First-principles data

crystal & theory & remark & static k value \\
\hline
amorphous Ge30Sb16Te48Se6 & r2SCAN meta-GGA & a learned potential made the glass & 34.242 \\
amorphous Al44Y23Hf19Ti14 oxide & r2SCAN meta-GGA & a learned potential made the glass & 14.641 \\
48.1HfO$_{2}$·23.5Al$_{2}$O$_{3}$·28.4ZrO$_{2}$ glass & r2SCAN meta-GGA & a learned potential made the glass & 15.541 \\
Si$_{64}$N$_{16}$O$_{5}$H$_{15}$ glass (density 2.135 g/cm³) & r2SCAN meta-GGA & a learned potential made the glass & 11.876 \\
33.7HfO$_{2}$·28.1ZrO$_{2}$·25.8TiO$_{2}$·12.4Al$_{2}$O$_{3}$ glass & r2SCAN meta-GGA & a learned potential made the glass & 18.893 \\
amorphous Ta53Si21Al13Ti13 oxide & r2SCAN meta-GGA & a learned potential made the glass & 12.013 \\
79.5ZrO$_{2}$·13.9Y$_{2}$O$_{3}$·6.6Nb$_{2}$O$_{5}$ glass & r2SCAN meta-GGA & a learned potential made the glass & 23.438 \\
Ge$_{20}$Sb$_{29}$Te$_{44}$Se$_{7}$ glass & r2SCAN meta-GGA & a learned potential made the glass & 42.677 \\